DFT results

[r2SCAN+rVV10] In₂BiTe (space group R-3m, rhombohedral): density ρ = 7.90 g/cc, energy above the lowest-energy combination of other phases = 48 meV atom⁻¹, cohesive energy (E_coh) = 2.78 eV per atom, total DOS at the Fermi energy = 0.35 per eV per atom
[r2SCAN meta-GGA] ScCrC₂ (space group P6₃/mmc, hexagonal): density ρ = 4.83 g/cc, energy above the lowest-energy combination of other phases = 3 meV atom⁻¹, cohesive energy (E_coh) = 6.07 eV per atom, total DOS at the Fermi energy = 0.37 per eV per atom
[DFT (PBEsol)] alpha-NbPd₃: density ρ = 11.43 g/cc, energy above the lowest-energy combination of other phases = -50 meV atom⁻¹, total DOS at the Fermi energy = 0.47 per eV per atom
[r2SCAN meta-GGA] alpha-Pb₃V₂O₈: density ρ = 7.11 g/cc, energy above the lowest-energy combination of other phases = -4 meV atom⁻¹, cohesive energy (E_coh) = 5.19 eV per atom
[r2SCAN meta-GGA] Ir3Zn (space group R-3m): density ρ = 18.99 g/cc, energy above the lowest-energy combination of other phases = 54 meV atom⁻¹, cohesive energy (E_coh) = 5.78 eV per atom, total DOS at the Fermi energy = 0.87 per eV per atom
[r2SCAN meta-GGA] Mn₃Co₈Si₅ (space group Pm-3m, cubic): density ρ = 7.46 g/cc, energy above the lowest-energy combination of other phases = 5 meV atom⁻¹, cohesive energy (E_coh) = 4.91 eV per atom, total DOS at the Fermi energy = 0.19 per eV per atom
[r2SCAN meta-GGA] Ti₂GaN MAX phase: density ρ = 5.78 g/cc, energy above the lowest-energy combination of other phases = -41 meV atom⁻¹, cohesive energy (E_coh) = 5.57 eV per atom, total DOS at the Fermi energy = 0.41 per eV per atom; vs measured: density = 5.75 g/cm³ (hexagonal, calculated from lattice parameters)
[r2SCAN meta-GGA] TaMnIr₂ (space group P4/mmm, tetragonal): density ρ = 17.40 g/cc, energy above the lowest-energy combination of other phases = -10 meV atom⁻¹, cohesive energy (E_coh) = 6.93 eV per atom, total DOS at the Fermi energy = 0.53 per eV per atom
[r2SCAN+rVV10] Co₂PdNb₄Te₁₂ (space group C2/m, monoclinic): density ρ = 7.13 g/cc, energy above the lowest-energy combination of other phases = 16 meV atom⁻¹, cohesive energy (E_coh) = 4.19 eV per atom, total DOS at the Fermi energy = 0.18 per eV per atom
[r2SCAN meta-GGA] Pd₃Sb (space group Pmmn, orthorhombic): density ρ = 11.26 g/cc, energy above the lowest-energy combination of other phases = 40 meV atom⁻¹, cohesive energy (E_coh) = 4.08 eV per atom, total DOS at the Fermi energy = 0.51 per eV per atom
[r2SCAN+rVV10] Ag₂BeSnS₄ (space group I-42m, tetragonal): density ρ = 4.70 g/cc, energy above the lowest-energy combination of other phases = 51 meV atom⁻¹, cohesive energy (E_coh) = 3.76 eV per atom
[r2SCAN+U] Li₅Ni₂Fe₅O₁₂ (space group Cm, monoclinic): density ρ = 4.83 g/cc, energy above the lowest-energy combination of other phases = 10 meV atom⁻¹
[r2SCAN+rVV10] Rb₆Na₄Tl₁₂Pb (space group Im-3, cubic): density ρ = 6.91 g/cc, energy above the lowest-energy combination of other phases = -2 meV atom⁻¹, cohesive energy (E_coh) = 1.97 eV per atom, total DOS at the Fermi energy = 0.21 per eV per atom
[r2SCAN meta-GGA] Zr₇AlC₈ (space group Fm-3m, cubic), ISPIN = 1: density ρ = 6.19 g/cc, cohesive energy (E_coh) = 7.26 eV per atom, total DOS at the Fermi energy = 0.257 per eV per atom
[r2SCAN meta-GGA] SrMg2O3 (space group Immm): density ρ = 4.18 g/cc, energy above the lowest-energy combination of other phases = 70 meV atom⁻¹, cohesive energy (E_coh) = 5.19 eV per atom
[r2SCAN meta-GGA] Y₂Zn₂Ga₃ (space group Cmcm, orthorhombic): density ρ = 6.35 g/cc, energy above the lowest-energy combination of other phases = 7 meV atom⁻¹, cohesive energy (E_coh) = 3.46 eV per atom, total DOS at the Fermi energy = 0.27 per eV per atom
[r2SCAN meta-GGA] NiZnAl₄ (space group I4₁/amd, tetragonal): density ρ = 4.02 g/cc, energy above the lowest-energy combination of other phases = 8 meV atom⁻¹, cohesive energy (E_coh) = 3.68 eV per atom, total DOS at the Fermi energy = 0.30 per eV per atom
[r2SCAN+rVV10] BiAsSe₃ (space group R3m, rhombohedral): density ρ = 6.66 g/cc, energy above the lowest-energy combination of other phases = 53 meV atom⁻¹, cohesive energy (E_coh) = 2.98 eV per atom
[r2SCAN+rVV10] Ba₈Bi₅Te (space group I-4, tetragonal): density ρ = 6.39 g/cc, energy above the lowest-energy combination of other phases = 11 meV atom⁻¹, cohesive energy (E_coh) = 3.69 eV per atom, total DOS at the Fermi energy = 0.67 per eV per atom
[r2SCAN meta-GGA] CaZnSiO4·H2O (space group Cc): density ρ = 3.35 g/cc, energy above the lowest-energy combination of other phases = -11 meV atom⁻¹, cohesive energy (E_coh) = 4.98 eV per atom; vs measured: density = 3.33 g/cm³ (clinohedrite, measured specific gravity)
[r2SCAN meta-GGA] Y₃Zr₅N₈ (space group R-3m, rhombohedral): density ρ = 6.74 g/cc, energy above the lowest-energy combination of other phases = 15 meV atom⁻¹, cohesive energy (E_coh) = 6.89 eV per atom, total DOS at the Fermi energy = 0.23 per eV per atom
[r2SCAN+rVV10] In₄Se₃S₂ (space group C2/m, monoclinic): density ρ = 5.02 g/cc, energy above the lowest-energy combination of other phases = 87 meV atom⁻¹, cohesive energy (E_coh) = 3.38 eV per atom
[r2SCAN meta-GGA] CrP (space group Pnma): density ρ = 4.95 g/cc, energy above the lowest-energy combination of other phases = -95 meV atom⁻¹, cohesive energy (E_coh) = 4.01 eV per atom, total DOS at the Fermi energy = 0.21 per eV per atom; vs measured: density = 5.5 g/cm³ (single crystal, 300 K, electrolytic crystals, specific gravity)
[r2SCAN+rVV10] Ca₅Bi₃O (space group I4/mcm, tetragonal): density ρ = 5.54 g/cc, energy above the lowest-energy combination of other phases = 19 meV atom⁻¹, cohesive energy (E_coh) = 3.95 eV per atom, total DOS at the Fermi energy = 0.31 per eV per atom